Simulation summary

- Cd2HgS3 [I-4m2], neutral Hg interstitial, under +1% of biaxial strain in the (001) plane, 30-atom cell: HSE06 calculated largest energy gap near the Fermi level 1.083 eV, calculated occupied-unoccupied gap 1.083 eV